DFT results

r²SCAN+U+rVV10 run on Ag2MnAuBr6 in R3 finished: D(EF) with spin-orbit interaction = 0.68 per eV per atom
r²SCAN run on LaMg2Au2Ge2 in R-3m finished: D(EF) with spin-orbit interaction = 0.22 per eV per atom
r²SCAN run on Er5Ni2Te2 in Cmcm, #63 finished: D(EF) with spin-orbit interaction = 0.79 per eV per atom
r²SCAN run on BiN4U3 in P4/mmm, #123 finished: D(EF) with spin-orbit interaction = 0.46 per eV per atom